DFT results

Ir(CH₂CHCHCH₂)* → Ir* + CH₂CHCHCH₂* on the Ir(211) surface | harmonic transition-state theory on RPBE//rev-vdW-DF2 (remark: the barrier may be too low, as DFT didn't follow the whole path; the saddle is mainly another motion than the bond's breaking) | log10 of the forward rate constant in s⁻¹ at 200 °C 1.2 | log10 of the forward rate constant in s⁻¹ at 300 °C 3.2 | log10 of the forward rate constant in s⁻¹ at 400 °C 4.5 | lg(k_rev/s⁻¹) at 300 °C, site-normalised, unit coverages 2.9
elementary step cyclo[C(CH₂CH₃)CH₂CH₂CHCHCH]* → cyclo[C(CH₂CH₃)CH₂CHCHCHCH]* + H* on the Ru(101̄1) surface | harmonic transition-state theory on optB88-vdW//rev-vdW-DF2 (remark: the same calculation in rev-vdW-DF2 missed its lab check on barriers) | log10 of the forward rate constant in s⁻¹ at 200 °C 13.0 | log10 of the forward rate constant in s⁻¹ at 300 °C 13.1 | log10 of the forward rate constant in s⁻¹ at 400 °C 13.1 | lg(k_rev/s⁻¹) at 300 °C, site-normalised, unit coverages 7.2 | log10 of the probability of reaction per surface impingement from the gas at 300 °C 0.0